| compound | space group | case | functional | remark | result |
|---|---|---|---|---|---|
| IrF6 adsorbed on Ir(111) precovered with 3.9 NH per nm² | - | 1.03 nm² cell | rev-vdW-DF2 | the layer has a lower arrangement that the search missed; the search may have missed a lower arrangement of the layer | net Bader charge on the adsorbate -1.30 e; work function change on adsorption 2.32 eV; highest harmonic wavenumber of the adsorbate 620 cm-1 |
| C | Fd-3m | interstitial C next to interstitial H, charge +1, atom: C with 1 H at 1.01 Å and 3 C at 1.30 to 1.45 Å, part of the defect | PBEsol ΔSCF on r²SCAN geometries | such values missed their lab check; it made C-H's shift too negative | core-level C 1s binding-energy shift (relative to the perfect crystal) -0.85 eV |